{"formula": "CSn3Zr5", "sg": "P6_3/mcm", "xc": "r²SCAN", "Fermi-level density of states normalized to its average on the fuller side": 0.98, "fuller-side mean DOS ⟨N(E)⟩ [per eV per atom]": 0.65}
{"formula": "WPt", "sg": "Pmma", "xc": "r²SCAN", "Fermi-level density of states normalized to its average on the fuller side": 0.88, "fuller-side mean DOS ⟨N(E)⟩ [per eV per atom]": 0.68}